First-principles data

We ran PBEsol on the (010) surface of Ti4TaRu [C2/m] (11.1 Å film) and found that its mean density of states in a window of roughly ±0.2 eV centred on E_F is 1.307 states/eV per atom.

We ran PBEsol on a thin (001)-oriented layer of YScSb2 (≈8-Å-thick layer, film plane {110} in the underlying cubic frame) and found that its mean density of states in a window of roughly ±0.2 eV centred on E_F is 0.253 states/eV per atom.

We ran LDA on the RhCoZnAl (110) surface [F-43m, cubic] (thickness t = 10.3 Å) and found that its mean density of states in a window of roughly ±0.2 eV centred on E_F is 0.806 states/eV per atom.

When the Rh5CoAl4 (110) surface [P4/mmm, tetragonal] (thickness t = 8.3 Å) is calculated with HSE06, the mean density of states in a window of roughly ±0.2 eV centred on E_F is 0.308 states/eV per atom, the spin polarisation near the Fermi level is 2.53 % and the largest local spin magnetic moment μ_spin is 2.469 Bohr magnetons.

When the NbNiGe (001) surface [I4/mmm, tetragonal] (thickness t = 6.4 Å) is calculated with HSE06, the mean density of states in a window of roughly ±0.2 eV centred on E_F is 0.254 states/eV per atom.

We ran mBEEF on the TaPd2Zn (110) surface [P4/mmm, tetragonal] (thickness t = 4.0 Å) and found that its mean density of states in a window of roughly ±0.2 eV centred on E_F is 0.744 states/eV per atom.

When the Y3PtPd2In3 (10-10) surface [P-62m, hexagonal] (thickness t = 19.7 Å) is calculated with vdW-DF (remark: doubtful), the mean density of states in a window of roughly ±0.2 eV centred on E_F is 0.721 states/eV per atom.

We ran vdW-DF-cx on the Na6CdGe2 (010) surface [C2/m, monoclinic] (thickness t = 5.2 Å) and found that its mean density of states in a window of roughly ±0.2 eV centred on E_F is 0.196 states/eV per atom.

We ran r2SCAN on a thin (10-10)-oriented layer of PdAuSb2 (thickness ~15 Å, As replacing the outermost Sb atoms) and found that its mean density of states in a window of roughly ±0.2 eV centred on E_F is 0.440 states/eV per atom.

When ScTi2Zn6 [P6/mmm] is calculated with rev-vdW-DF2, the mean density of states in a window of roughly ±0.2 eV centred on E_F is 0.847 states/eV per atom.

When the WRu2Si (110) surface [P4/mmm, tetragonal] (thickness t = 8.1 Å) is calculated with HSE06, the mean density of states in a window of roughly ±0.2 eV centred on E_F is 0.416 states/eV per atom.

We ran HISS on a thin (100)-oriented layer of CaAgCuSi2 (thickness ~8 Å, Cd replacing the outermost Ag atoms) and found that its mean density of states in a window of roughly ±0.2 eV centred on E_F is 0.255 states/eV per atom.